Relaxed structures from a DFT study of a C vacancy near the interface of SiO2 on 4H-SiC(1-100)

They can include metastable forms and reference structures, such as a clean host or a free molecule. Learned potentials proposed many of the starting structures, and made any amorphous part.

A periodic cell (C79H4O69Si112, charge +1, net moment 1 μB), relaxed in r2SCAN:
264
Lattice="12.3112 0 0 0 10.0772 0 -0.1149 0.7693 25.09" pbc="T T T"
Si 7.636 5.167 0.193
Si 4.54 5.281 0.169
C 7.771 7.072 0.204
C 1.503 7.189 0.238
C 4.616 7.194 0.155
H 3.05 10.036 0.174
Si 1.492 5.299 0.311
Si 10.763 5.149 0.35
C 10.753 7.041 0.371
Si 6.106 2.696 1.134
Si 3.04 2.788 1.121
C 9.167 4.547 1.133
C 6.085 4.58 1.055
Si 3.069 7.768 1.127
Si 6.174 7.776 1.051
Si -0.002 2.658 1.157
Si 9.197 2.703 1.226
C 0.004 4.544 1.176
C 3.047 4.682 1.183
Si 9.225 7.765 1.196
Si 12.294 7.768 1.179
C 3.057 9.636 1.199
C 12.248 9.646 1.192
C 6.179 9.66 1.16
C 9.206 9.66 1.179
Si 1.512 0.202 2.039
Si 4.606 0.21 2.02
C 1.542 2.094 2.033
C 4.563 2.108 2.007
Si 7.677 0.196 2.087
Si 10.738 0.194 2.092
C 7.642 2.092 2.068
C 10.757 2.088 2.071
Si -0.014 5.21 2.945
Si 6.12 5.224 2.872
Si 9.193 5.22 2.915
Si 3.059 5.258 2.944
C -0.011 7.111 2.943
C 3.067 7.146 2.92
C 6.161 7.124 2.856
C 9.22 7.117 2.951
Si 1.527 2.715 3.813
Si 4.582 2.718 3.796
Si 7.658 2.714 3.825
Si 10.755 2.713 3.829
C 1.525 4.605 3.842
C 4.597 4.608 3.808
C 7.654 4.602 3.802
C 10.742 4.6 3.816
Si 7.676 7.744 3.81
Si 10.762 7.742 3.833
Si 1.527 7.756 3.821
Si 4.616 7.76 3.781
C 1.515 9.644 3.824
C 4.608 9.648 3.808
C 7.68 9.632 3.85
C 10.751 9.631 3.854
Si -0.015 0.195 4.72
Si 3.062 0.192 4.698
Si 6.135 0.195 4.709
Si 9.218 0.192 4.728
C -0.015 2.092 4.712
C 3.057 2.089 4.705
C 6.119 2.089 4.7
C 9.209 2.089 4.707
Si 1.519 5.237 5.612
Si 4.599 5.236 5.58
Si 7.667 5.236 5.581
Si 10.749 5.237 5.589
C 1.526 7.131 5.611
C 4.611 7.133 5.576
C 7.679 7.129 5.595
C 10.763 7.127 5.612
Si -0.023 2.72 6.479
Si 3.052 2.715 6.472
Si 6.128 2.713 6.466
Si 9.214 2.719 6.469
C -0.03 4.608 6.497
C 3.064 4.605 6.499
C 6.127 4.6 6.47
C 9.213 4.609 6.475
Si -0.015 7.755 6.501
Si 3.073 7.75 6.481
Si 6.145 7.754 6.475
Si 9.224 7.757 6.486
C -0.013 9.644 6.504
C 3.06 9.638 6.487
C 6.142 9.642 6.49
C 9.231 9.643 6.505
C 7.677 2.09 7.346
C 1.512 2.09 7.368
C 4.585 2.084 7.357
C 10.75 2.104 7.373
Si 1.524 10.272 7.38
Si 4.599 10.264 7.363
Si 7.69 10.274 7.366
Si 10.768 10.283 7.394
Si 6.132 5.231 8.234
Si 9.217 5.249 8.247
Si 3.064 5.232 8.279
Si 12.271 5.243 8.273
C -0.018 7.134 8.296
C 3.077 7.126 8.278
C 6.157 7.125 8.255
C 9.233 7.14 8.271
Si 1.49 2.713 9.126
Si 4.596 2.708 9.109
Si 7.681 2.721 9.102
Si 10.735 2.739 9.142
C 7.67 4.608 9.093
Si 7.698 7.761 9.147
C 4.612 9.62 9.144
C 7.71 9.645 9.143
C 1.499 4.6 9.152
C 4.612 4.595 9.181
C 10.731 4.633 9.201
Si 4.634 7.733 9.152
Si 1.533 7.752 9.159
Si 10.755 7.775 9.186
C 1.522 9.639 9.175
C 10.787 9.659 9.19
C 6.135 2.073 9.946
C 3.023 2.033 9.995
C -0.041 2.119 10.038
C 9.208 2.098 10.017
Si 3.075 10.213 10.035
Si 6.163 10.267 9.986
Si 9.243 10.291 10.049
Si 0.006 10.301 10.096
Si 7.671 5.254 10.833
Si 1.486 5.244 10.91
C 7.718 7.145 10.934
Si 4.664 5.207 10.987
Si 10.719 5.31 10.997
C 1.552 7.139 10.95
C 4.679 7.106 10.953
C 10.754 7.209 11.013
Si 3.1 2.68 11.681
Si 6.168 2.687 11.678
C 6.207 9.663 11.748
Si 9.242 2.714 11.783
Si 12.207 2.834 11.781
C 3.022 4.546 11.754
C 6.235 4.555 11.847
C 9.142 4.59 11.773
Si 3.136 7.672 11.816
Si 0.029 7.806 11.848
Si 6.211 7.792 11.823
C 3.128 9.567 11.847
C 9.274 9.718 11.848
C 12.25 4.701 11.897
Si 9.205 7.844 11.886
C 0.082 9.728 11.956
C 4.667 2.064 12.544
C 7.667 2.125 12.634
Si 4.693 10.247 12.636
C 10.766 2.121 12.714
Si 7.704 10.335 12.679
Si 1.711 10.234 12.826
Si 10.8 10.33 12.821
O 2.263 1.907 13.1
O 8.713 4.963 13.146
O 3.263 6.848 13.264
O -0.009 7.106 13.338
Si 7.173 4.457 13.51
Si 2.946 5.258 13.453
O 6.389 7.493 13.452
O 8.984 7.577 13.515
Si 0.051 5.494 13.613
H 10.72 2.556 13.72
O 7.336 2.844 13.877
Si 3.824 2.582 14.036
H 4.708 9.843 14.059
O 1.517 5.101 14.182
O 7.622 9.722 14.192
O 3.862 4.194 14.301
Si 7.653 8.088 14.338
O 1.746 9.696 14.328
O 10.815 9.86 14.39
O 6.603 5.128 14.827
O 11.338 5.078 14.785
O 3.788 1.91 15.461
O 2.707 7.634 15.779
Si 1.696 8.906 15.751
O 7.588 7.778 15.921
Si 11.13 9.383 15.918
O 0.156 8.456 15.961
Si 11.263 4.637 16.349
Si 6.031 5.061 16.336
O 10.999 3.037 16.408
O 4.974 6.288 16.442
O 9.886 8.634 16.584
O 5.399 3.607 16.689
O 11.479 0.559 16.856
Si 4.053 2.754 16.858
Si 3.928 7.436 16.851
O 2.189 9.967 16.875
O 10.003 5.362 17.032
O 2.91 3.86 17.12
O 0.369 4.904 17.134
O 4.569 8.944 17.068
Si 8.442 8.301 17.241
O 7.291 5.139 17.301
Si 11.668 2.005 17.47
O 0.915 2.399 17.668
Si 1.468 3.917 17.845
Si 3.559 10.06 17.757
O 4.121 1.504 17.885
Si 8.7 5.449 17.998
O 7.729 9.59 17.967
O 3.224 7.043 18.256
O 8.588 7.062 18.309
O 11.027 2.173 18.933
O 8.84 4.307 19.152
O 3.244 9.533 19.251
O 1.735 4.318 19.378
Si 7.998 10.159 19.504
Si 3.341 7.944 19.605
O 9.577 9.748 19.594
O 7.867 1.739 19.793
O 4.826 7.673 20.163
Si 8.532 3.201 20.335
O 11.688 8.129 20.34
Si 11.267 2.142 20.541
O 2.08 7.556 20.505
O 7 9.269 20.474
Si 10.662 9.346 20.726
Si 1.173 4.322 20.898
O 11.53 10.691 21.012
O 9.883 2.748 21.109
O 0.18 3.056 21.052
O 0.356 5.716 21.096
Si 0.593 7.321 21.092
Si 6.112 8.016 21.08
O 6.95 6.638 21.25
O 7.779 4.143 21.459
O 2.43 4.139 21.94
O 9.666 8.961 21.931
Si 7.815 5.615 22.177
O 9.251 6.406 22.362
O 5.488 8.314 22.533
O 0.602 7.906 22.584
Si 9.375 7.882 23.066
O 2.94 8.959 23.108
Si 2.749 4.508 23.486
Si 1.41 8.797 23.644
Si 4.478 8.923 23.612
O 4.101 5.418 23.749
O 7.321 5.451 23.726
O 0.781 10.314 23.683
O 4.978 10.486 23.732
O 7.656 0.901 23.858
O 10.505 0.877 23.886
O 1.467 5.426 23.902
O 7.997 8.236 23.899
H 10.707 5.494 24.033
O 10.649 8.134 24.044
Si 11.994 1.046 24.561
Si 6.179 1.117 24.55
Si 9.08 1.211 24.597
O 2.866 3.263 24.566
O 5.963 2.727 24.746
O -0.081 2.665 24.767
O 9.088 2.833 24.815

A periodic cell (C79H4O69Si112, charge +1, net moment 1 μB), relaxed in r2SCAN:
264
Lattice="12.3112 0 0 0 10.0772 0 -0.1149 0.7693 25.09" pbc="T T T"
Si 7.633 5.159 0.186
Si 4.542 5.268 0.175
C 7.772 7.063 0.214
C 1.502 7.173 0.243
C 4.62 7.182 0.158
H 3.049 10.018 0.181
Si 1.491 5.283 0.315
Si 10.759 5.133 0.351
C 10.753 7.025 0.377
Si 6.109 2.682 1.143
Si 3.04 2.772 1.119
C 9.163 4.53 1.133
C 6.088 4.566 1.058
Si 3.07 7.75 1.132
Si 6.175 7.762 1.06
Si -0.004 2.641 1.164
Si 9.196 2.686 1.234
C 0 4.526 1.179
C 3.047 4.665 1.188
Si 9.226 7.747 1.205
Si 12.293 7.749 1.186
C 3.057 9.618 1.205
C 6.18 9.645 1.168
C 9.204 9.642 1.189
C 12.246 9.628 1.201
Si 1.512 0.182 2.044
Si 4.606 0.192 2.026
C 1.542 2.075 2.035
C 4.563 2.09 2.01
Si 7.676 0.177 2.097
Si 10.736 0.174 2.101
C 7.644 2.074 2.079
C 10.756 2.069 2.081
Si 6.123 5.203 2.879
Si 9.191 5.197 2.92
C -0.014 7.088 2.95
C 3.067 7.124 2.925
C 6.161 7.103 2.863
Si 3.058 5.236 2.95
Si 12.294 5.187 2.951
C 9.219 7.094 2.958
Si 1.528 2.691 3.817
Si 4.582 2.694 3.801
Si 7.66 2.69 3.836
Si 10.755 2.687 3.839
C 1.523 4.58 3.849
C 4.598 4.585 3.814
C 7.655 4.578 3.813
C 10.739 4.575 3.826
Si 1.526 7.731 3.825
Si 4.616 7.737 3.786
Si 7.675 7.72 3.819
Si 10.76 7.716 3.841
C 1.514 9.619 3.828
C 4.607 9.625 3.812
C 7.679 9.608 3.858
C 10.748 9.605 3.863
Si -0.017 0.166 4.724
Si 3.06 0.167 4.701
Si 6.134 0.17 4.716
Si 9.215 0.163 4.738
C -0.013 2.064 4.717
C 3.057 2.063 4.709
C 6.119 2.064 4.706
C 9.211 2.061 4.722
Si 1.516 5.207 5.619
Si 4.601 5.209 5.588
Si 7.668 5.206 5.595
Si 10.746 5.205 5.603
C 1.522 7.101 5.615
C 4.61 7.105 5.58
C 7.677 7.099 5.604
C 10.757 7.095 5.62
Si -0.019 2.685 6.485
Si 3.055 2.686 6.475
Si 6.129 2.683 6.473
Si 9.217 2.683 6.487
C 3.063 4.575 6.503
C 6.129 4.571 6.484
C 9.214 4.573 6.498
C 12.277 4.573 6.512
Si -0.02 7.719 6.505
Si 3.07 7.721 6.482
Si 6.141 7.724 6.483
Si 9.219 7.72 6.499
C -0.016 9.607 6.506
C 3.058 9.61 6.487
C 6.138 9.612 6.496
C 9.223 9.608 6.514
C 1.516 2.056 7.374
C 4.588 2.057 7.358
C 7.675 2.057 7.359
C 10.762 2.06 7.385
Si 1.522 10.239 7.378
Si 4.595 10.238 7.365
Si 7.681 10.24 7.378
Si 10.763 10.236 7.395
Si 3.063 5.202 8.281
Si 6.133 5.201 8.25
Si 9.214 5.203 8.277
Si 12.269 5.2 8.292
C -0.025 7.091 8.298
C 3.071 7.095 8.275
C 6.148 7.094 8.264
C 9.222 7.094 8.286
Si 1.511 2.675 9.133
Si 4.595 2.685 9.111
Si 7.682 2.679 9.12
C 7.668 4.567 9.127
C 4.599 9.597 9.143
Si 10.755 2.686 9.153
C 1.502 4.562 9.159
C 4.61 4.572 9.185
C 10.73 4.575 9.241
Si 1.526 7.716 9.152
Si 4.622 7.71 9.156
Si 7.683 7.721 9.162
Si 10.747 7.707 9.198
C 1.519 9.605 9.171
C 7.688 9.606 9.156
C 10.772 9.595 9.182
C 3.052 2.033 10.005
C 9.229 2.037 9.999
C 6.126 2.054 9.962
Si 3.07 10.211 10.03
Si 6.139 10.242 10.005
Si 9.232 10.229 10.045
C -0.015 2.06 10.07
Si -0.015 10.229 10.074
Si 1.498 5.203 10.916
Si 7.654 5.207 10.876
C 1.533 7.097 10.932
C 7.687 7.101 10.949
Si 4.644 5.191 10.986
C 4.646 7.089 10.957
C 10.742 7.098 11.031
Si 10.719 5.205 11.067
Si 3.07 2.678 11.719
Si 6.132 2.662 11.71
Si 9.244 2.634 11.769
Si -0.038 2.699 11.82
C 3.018 4.531 11.778
C 9.102 4.495 11.843
Si 0.006 7.712 11.837
Si 3.097 7.675 11.806
Si 6.172 7.772 11.837
C 3.075 9.581 11.848
C 6.134 9.633 11.763
C 9.255 9.617 11.832
C -0.003 4.568 11.944
C 6.203 4.552 11.879
Si 9.188 7.753 11.891
C 0.004 9.604 11.909
O 1.542 1.952 12.421
C 7.676 1.957 12.418
C 4.548 2.066 12.614
Si 7.677 10.241 12.64
C 10.797 2.032 12.702
Si 1.564 10.227 12.69
Si 4.628 10.25 12.697
Si 10.76 10.234 12.796
O 8.638 4.665 13.253
O 3.201 6.885 13.253
O 0.052 7.019 13.329
Si 3.02 5.277 13.47
O 6.36 7.5 13.465
O 8.953 7.45 13.513
Si 7.019 4.532 13.629
Si 0.138 5.416 13.647
H 10.719 2.456 13.713
H 4.664 9.81 14.105
Si 4.792 2.951 14.195
O 4.207 4.501 14.245
O 1.61 5.027 14.228
O 7.648 9.666 14.167
O 6.418 3.129 14.298
O 1.687 10.027 14.275
Si 7.657 8.034 14.358
O 10.783 9.796 14.366
O 11.381 5.058 14.792
O 6.822 5.456 14.937
O 4.073 2.209 15.42
O 2.835 7.973 15.659
Si 1.754 9.184 15.683
O 0.262 8.6 15.92
Si 11.181 9.442 15.904
O 7.676 7.846 15.965
Si 11.221 4.714 16.373
Si 6.088 5.37 16.396
O 5.065 6.627 16.421
O 10.923 3.129 16.484
O 9.986 8.688 16.645
O 11.509 0.675 16.762
Si 4.066 3.017 16.847
O 5.354 3.976 16.793
Si 3.988 7.75 16.798
O 2.224 10.237 16.821
O 2.825 4.035 16.998
O 9.95 5.483 16.977
O 4.613 9.25 17.084
O 0.299 5.017 17.188
Si 8.525 8.39 17.276
Si 11.656 2.08 17.477
O 7.263 5.363 17.464
O 0.889 2.516 17.671
Si 1.443 4.034 17.823
Si 3.56 10.331 17.759
O 4.075 1.787 17.907
O 7.788 9.684 17.968
Si 8.733 5.582 18.051
O 3.215 7.316 18.157
O 8.695 7.192 18.389
O 11.027 2.143 18.949
O 8.919 4.392 19.153
O 3.226 9.751 19.236
O 1.798 4.389 19.353
Si 8.022 10.243 19.512
Si 3.331 8.15 19.55
O 9.594 9.832 19.635
O 7.891 1.825 19.782
O 4.81 7.841 20.118
Si 8.563 3.28 20.324
O 2.077 7.71 20.442
O 11.691 8.2 20.35
O 7.014 9.35 20.473
Si 11.281 2.191 20.553
Si 10.671 9.411 20.764
Si 1.213 4.379 20.865
O 0.202 3.125 21.002
O 0.416 5.786 21.045
O 11.536 0.677 21.077
O 9.905 2.826 21.114
Si 0.619 7.394 21.061
Si 6.106 8.097 21.054
O 6.926 6.699 21.217
O 7.77 4.209 21.426
O 2.447 4.165 21.928
O 9.671 9.003 21.958
Si 7.789 5.675 22.153
O 9.232 6.446 22.341
O 5.49 8.344 22.522
O 0.623 7.912 22.577
Si 9.376 7.904 23.073
O 2.944 8.959 23.122
Si 2.752 4.505 23.483
Si 4.482 8.923 23.618
O 7.306 5.485 23.706
Si 1.416 8.792 23.654
O 0.785 10.307 23.698
O 4.971 10.488 23.75
O 4.103 5.413 23.754
O 7.655 0.89 23.865
O 10.504 0.862 23.899
O 1.464 5.414 23.905
O 8.001 8.247 23.916
H 10.698 5.485 24.03
O 10.657 8.122 24.051
Si 11.992 1.032 24.572
Si 6.181 1.109 24.561
Si 9.078 1.195 24.607
O 2.867 3.255 24.561
O -0.085 2.651 24.774
O 5.971 2.719 24.755
O 9.087 2.817 24.823

A periodic cell (C79H4O69Si112, charge +2), relaxed in r2SCAN:
264
Lattice="12.3112 0 0 0 10.0772 0 -0.1149 0.7693 25.09" pbc="T T T"
Si 7.623 5.152 0.183
Si 4.529 5.261 0.17
C 7.761 7.057 0.203
C 1.487 7.162 0.235
C 4.605 7.174 0.151
H 3.031 10.013 0.177
Si 10.747 5.125 0.346
Si 1.478 5.271 0.304
C 10.741 7.017 0.374
Si 6.161 7.757 1.048
Si 6.094 2.676 1.137
Si 3.025 2.765 1.118
C 9.151 4.524 1.133
C 6.075 4.56 1.055
Si 3.054 7.744 1.122
Si 12.293 2.633 1.157
Si 9.182 2.681 1.229
C 12.299 4.518 1.173
C 3.033 4.658 1.184
Si 9.212 7.743 1.196
Si 12.281 7.741 1.18
C 3.04 9.612 1.201
C 6.164 9.639 1.163
C 9.19 9.637 1.184
C 12.232 9.619 1.196
Si 1.494 0.176 2.039
Si 4.59 0.186 2.018
C 1.525 2.069 2.035
C 4.548 2.084 2.008
Si 7.661 0.173 2.089
Si 10.721 0.168 2.095
C 7.629 2.069 2.075
C 10.742 2.063 2.079
Si 3.041 5.232 2.942
Si 6.108 5.2 2.871
Si 9.178 5.195 2.913
Si 12.279 5.183 2.943
C 3.05 7.12 2.92
C 6.146 7.099 2.857
C 12.282 7.083 2.947
C 9.204 7.091 2.954
Si 1.507 2.688 3.814
Si 4.565 2.692 3.795
Si 7.645 2.688 3.829
Si 10.739 2.685 3.834
C 1.506 4.577 3.846
C 4.581 4.582 3.808
C 7.641 4.576 3.808
C 10.725 4.572 3.822
Si 1.508 7.729 3.819
Si 4.599 7.734 3.776
Si 7.66 7.718 3.809
Si 10.745 7.713 3.833
C 1.494 9.616 3.829
C 4.59 9.622 3.81
C 7.663 9.606 3.855
C 10.732 9.602 3.861
Si 3.041 0.165 4.694
Si 6.117 0.168 4.706
Si 9.199 0.163 4.731
Si 12.274 0.165 4.723
C 3.037 2.061 4.705
C 6.104 2.062 4.703
C 9.196 2.06 4.722
C 12.276 2.063 4.727
Si 1.496 5.207 5.612
Si 4.582 5.209 5.576
Si 7.654 5.208 5.583
Si 10.732 5.206 5.594
C 1.503 7.101 5.616
C 4.592 7.105 5.578
C 7.662 7.099 5.601
C 10.742 7.096 5.619
Si 3.03 2.686 6.465
Si 6.111 2.685 6.461
Si 9.2 2.687 6.481
Si 12.266 2.687 6.493
C 3.044 4.575 6.497
C 6.113 4.572 6.473
C 9.2 4.576 6.492
C 12.26 4.575 6.514
Si 3.051 7.722 6.474
Si 6.125 7.726 6.471
Si 9.204 7.723 6.491
Si 12.273 7.722 6.503
C 3.037 9.609 6.488
C 6.12 9.614 6.493
C 9.205 9.61 6.515
C 12.271 9.611 6.514
C 4.566 2.056 7.345
C 1.493 2.057 7.378
C 7.66 2.059 7.355
C 10.728 2.067 7.416
Si 1.499 10.239 7.376
Si 4.575 10.238 7.354
Si 7.663 10.242 7.368
Si 10.738 10.242 7.401
Si 6.116 5.207 8.227
Si 3.043 5.204 8.267
Si 9.207 5.212 8.26
Si 12.254 5.205 8.288
C 3.054 7.096 8.276
C 6.135 7.098 8.26
C 9.211 7.101 8.287
C 12.267 7.097 8.308
Si 1.482 2.677 9.131
Si 4.561 2.684 9.082
Si 7.664 2.689 9.101
C 7.654 4.574 9.103
Si 4.607 7.712 9.143
C 4.579 9.597 9.14
Si 10.717 2.697 9.188
C 1.488 4.564 9.162
C 4.596 4.572 9.168
C 10.717 4.587 9.245
Si 1.511 7.717 9.154
Si 7.672 7.729 9.15
Si 10.73 7.722 9.203
C 1.492 9.606 9.176
C 7.672 9.612 9.156
C 10.739 9.612 9.203
C 6.106 2.042 9.917
C 3.028 2.027 9.999
Si 3.046 10.204 10.021
Si 6.12 10.23 9.989
C -0.044 2.067 10.088
C 9.161 2.059 10.08
Si -0.038 10.235 10.083
Si 9.197 10.25 10.064
Si 7.661 5.229 10.827
Si 1.494 5.205 10.917
Si 4.63 5.205 10.949
C 1.527 7.097 10.943
C 7.686 7.116 10.949
C 4.644 7.097 10.95
Si 10.725 5.231 11.055
C 10.728 7.13 11.052
Si 6.069 2.678 11.599
Si 3.038 2.672 11.704
Si 12.245 2.712 11.83
C 3.03 4.521 11.768
C 9.11 4.535 11.811
C 6.199 4.558 11.828
Si 3.095 7.657 11.813
Si 6.173 7.766 11.839
C 3.052 9.569 11.842
C 6.127 9.639 11.77
Si 9.185 2.679 11.856
Si 0.003 7.72 11.856
Si 9.17 7.797 11.905
C -0.021 9.616 11.924
C 9.197 9.691 11.871
C -0.001 4.578 11.953
O 1.528 1.954 12.433
C 4.544 2.039 12.558
C 7.48 2.104 12.68
C 10.759 2.062 12.744
Si 1.548 10.22 12.698
Si 4.601 10.223 12.671
Si 7.607 10.286 12.708
Si 10.74 10.259 12.822
O 8.673 4.817 13.211
O 3.266 6.842 13.252
O 0.091 7.017 13.343
Si 7.078 4.591 13.511
Si 3.081 5.233 13.463
O 6.385 7.457 13.472
O 8.96 7.516 13.531
Si 0.185 5.413 13.66
H 10.742 2.471 13.764
O 6.795 2.902 13.946
Si 4.881 2.86 14.108
H 4.642 9.821 14.09
O 4.297 4.392 14.203
O 1.67 4.998 14.221
O 7.579 9.687 14.219
O 1.7 9.996 14.276
Si 7.652 8.053 14.38
O 10.775 9.803 14.381
O 11.437 5.051 14.808
O 6.729 5.224 14.917
O 4.396 2.119 15.422
O 2.831 7.907 15.656
Si 1.765 9.136 15.679
O 0.264 8.572 15.911
Si 11.182 9.414 15.914
O 7.668 7.797 15.969
Si 11.304 4.683 16.39
Si 6.11 5.302 16.428
O 5.068 6.537 16.394
O 10.987 3.098 16.465
O 9.976 8.65 16.622
O 11.512 0.634 16.785
Si 3.991 7.667 16.79
O 2.269 10.194 16.796
Si 4.178 2.914 16.86
O 2.88 3.863 16.927
O 5.429 3.912 16.894
O 10.057 5.46 17.032
O 4.637 9.156 17.063
O 0.408 4.95 17.165
Si 8.529 8.354 17.287
O 7.364 5.343 17.382
Si 11.674 2.043 17.489
O 0.914 2.441 17.705
Si 1.522 3.939 17.811
Si 3.597 10.24 17.751
O 4.151 1.681 17.897
O 7.79 9.648 17.967
Si 8.799 5.55 18.06
O 3.234 7.231 18.152
O 8.719 7.159 18.393
O 11.009 2.129 18.94
O 8.927 4.358 19.158
O 3.244 9.672 19.218
O 1.894 4.327 19.329
Si 3.353 8.073 19.547
Si 8.036 10.209 19.518
O 9.608 9.789 19.617
O 7.913 1.791 19.791
O 4.839 7.779 20.097
Si 8.583 3.247 20.338
O 11.709 8.165 20.331
O 2.1 7.657 20.442
Si 11.298 2.163 20.541
O 7.024 9.316 20.471
Si 10.689 9.375 20.748
Si 1.257 4.339 20.831
O 0.24 3.088 20.948
O 0.443 5.739 20.99
Si 0.631 7.351 21.046
O 11.553 0.645 21.051
O 9.932 2.803 21.122
Si 6.116 8.063 21.056
O 6.937 6.67 21.224
O 7.789 4.179 21.433
O 2.463 4.139 21.923
O 9.688 8.974 21.943
Si 7.801 5.647 22.16
O 9.241 6.424 22.346
O 5.473 8.326 22.508
O 0.624 7.869 22.563
Si 9.38 7.888 23.067
O 2.929 8.948 23.113
Si 2.748 4.488 23.48
Si 1.399 8.77 23.639
Si 4.468 8.912 23.606
O 7.306 5.462 23.708
O 0.759 10.282 23.684
O 4.96 10.475 23.74
O 4.096 5.4 23.753
O 7.641 0.883 23.86
O 10.487 0.853 23.892
O 1.457 5.396 23.896
O 8 8.234 23.904
H 10.685 5.472 24.028
O 10.657 8.114 24.048
Si 11.977 1.018 24.563
Si 6.165 1.102 24.552
Si 9.064 1.19 24.601
O 2.857 3.242 24.563
O -0.096 2.636 24.77
O 5.954 2.711 24.751
O 9.074 2.812 24.82
